When the (010) surface of GeSnO4 [Cmmm] (6.6 Å film) is calculated with GGA-PBEsol, the surface energy is 1.0 J/m².
When InAl₂As₃ [I4̄m2, No. 119] is calculated with GGA-PBEsol, the volume is 25 Å³ per atom.
When a (112̄0)-oriented film of BaSrO₂ (around 8 Å thick, {110} surface in the parent cubic setting) is calculated with HSE06@PBE, the electron affinity is 1.1 eV.
When CuPt-ordered Ga₂PAs is calculated with WC, the volume is 22 Å³ per atom.